DFT results

Calculations on Ge substituting for Al (site 2 of 2) in AgCu15Al4 (P4/mmm) (25% Ge) with HISS yield a density of states within about 0.4 eV of the Fermi energy of 0.215 states/eV per atom.